{"compound": "NaCuCdS2", "space_group": "P3m1", "method": "r²SCAN", "electronic part of the relative permittivity (ε_el)": 6.09, "lowest zone-center optical phonon frequency [cm⁻¹]": 45, "ω_max(Γ) with LO–TO splitting [cm⁻¹]": 288, "Cu vibrational wavenumber (in phase with its own images) [cm⁻¹]": 121}